Simulation summary

## Li₅Sr (P6/mmm)
r²SCAN results
magnetization M: 0.00 μ_B/atom

## ScInTe₂ (R3̄m)
r2SCAN+rVV10 results
magnetization M: 0.00 μ_B/atom